Calculated properties

Formula & Case & Functional & Remark & Stacking energy with respect to AbC AcB at 2 V/nm [meV per unit cell] \\
\hline
two-layer PtS$_{2}$ in antiparallel alignment with one layer translated half the way from AbC AcB to AbC BaC stacking & sites lettered from the bottom, anions in capitals, in an applied vertical field D/ε0, positive upward, atoms held fixed & rev-vdW-DF2 & not checked against measurements & 26.42 \\